Calculations on a PtO₂/CdPSe₃ van der Waals heterostructure with r2SCAN+rVV10 with HSE06 band edges yield an electron barrier from the lower sheet into the upper of -0.818 eV. With r2SCAN+rVV10 with HSE06 band edges, we obtain for a MoSSe/ZrSe₂ van der Waals heterostructure an electron barrier from the lower sheet into the upper of 1.22 eV. With r2SCAN+rVV10 with HSE06 band edges, we obtain for ZrS2 on PtSSe an electron barrier from the lower sheet into the upper of -1.03 eV. Calculations on a SnSe₂/WSe₂ van der Waals heterostructure with r2SCAN+rVV10 with HSE06 band edges yield an electron barrier from the lower sheet into the upper of -1.49 eV. Calculations on a ZrSeS/Mo₀.₂₅W₀.₇₅S₂ van der Waals heterostructure with r2SCAN+rVV10 with HSE06 band edges yield an electron barrier from the lower sheet into the upper of -0.921 eV. With r2SCAN+rVV10 with HSE06 band edges, we obtain for a ZrSe₃/BiOI van der Waals heterostructure an electron barrier from the lower sheet into the upper of 0.225 eV. Calculations on WTeS on Mo0.25W0.75Te2 with r2SCAN+rVV10 with HSE06 band edges yield an electron barrier from the lower sheet into the upper of -0.692 eV. Calculations on a Bi₂Se₃/WSi₂N₄ van der Waals heterostructure with r2SCAN+rVV10 with HSE06 band edges yield an electron barrier from the lower sheet into the upper of -2.45 eV. Calculations on a MoS₂/PtTeS van der Waals heterostructure with r2SCAN+rVV10 with HSE06 band edges yield an electron barrier from the lower sheet into the upper of 1.05 eV. With r2SCAN+rVV10 with HSE06 band edges, we obtain for a ZrSSe/phosphorene van der Waals heterostructure an electron barrier from the lower sheet into the upper of -1.04 eV. Calculations on a SnS₂/GeS van der Waals heterostructure with r2SCAN+rVV10 with HSE06 band edges yield an electron barrier from the lower sheet into the upper of -1.70 eV. With r2SCAN+rVV10 with HSE06 band edges, we obtain for a PtSSe/MoTe₂ van der Waals heterostructure an electron barrier from the lower sheet into the upper of -0.123 eV.